First-principles data

In3GaSe4 (space group P3m1) | PBE+D3(BJ) | direction-averaged hole mass m_h (harmonic mean) 0.122 mₑ | G_VRH 15.01 GPa | isotropic Young's modulus in the Voigt–Reuss–Hill (VRH) scheme 38.06 GPa | elastic stiffness constant C11 67.75 GPa | elastic stiffness constant C12 20.96 GPa
BaSr2Zr3O9 (space group P-3m1) | GGA-PBE (remark: doubtful) | direction-averaged hole mass m_h (harmonic mean) 1.316 mₑ
Sc3InAlN5 (space group Cm), +1.2% (100) biaxial strain | GGA-PBE | direction-averaged hole mass m_h (harmonic mean) 0.478 mₑ | strain energy E_s 3.907 meV/atom | direction-averaged in-plane stress σ_ip (positive for tension) 4.730 GPa
SnGe2Si3N8 (space group Pm), at 5 GPa | SCAN (remark: doubtful) | direction-averaged hole mass m_h (harmonic mean) 1.740 mₑ
InAlP2 (space group R3m), +2.4% [11-20] uniaxial strain | r²SCAN | direction-averaged hole mass m_h (harmonic mean) 0.288 mₑ | strain energy E_s 4.388 meV/atom | uniaxial stress (tension positive) 2.521 GPa
ScAl3O6 (space group Cm) | GGA-PBEsol | direction-averaged hole mass m_h (harmonic mean) 2.148 mₑ
InCr3O4Cl4, two-dimensional structure, biaxially strained in plane by -0.75% | GGA-PBEsol | direction-averaged hole mass m_h (harmonic mean) 0.787 mₑ | maximum atom-resolved spin moment 2.843 Bohr magnetons | strain energy E_s 1.409 meV/atom | average in-plane stress (tensile positive) -1.226 N/m
KCaF3 (space group Pm-3m) | RPBE (remark: doubtful) | direction-averaged hole mass m_h (harmonic mean) 4.243 mₑ